Calculated properties

formula  case  method  remark  core-level Ga 2p binding-energy shift (relative to its element's mean in the defect-free film) [eV]
amorphous InGaZnO4 (cooled at 3 K/ps)  Ga atom (neighbours O at 1.78, 1.81, 1.86 and 2.00 Å; nearest metal Ga at 2.76 Å; 3.74 Å from the defect) at an O vacancy (charge +2; the missing O was bonded to 2 In, 1 Ga and 1 Zn; nearest metals Zn at 2.0 Å, In at 2.4 Å, Ga at 2.6 Å, In at 2.8 Å and Zn at 3.2 Å)  HSE06 ΔSCF on r²SCAN geometries  not checked against measurements; a learned potential made the glass; without the cell's charged background, about 0.2 eV higher per unit of positive charge  0.39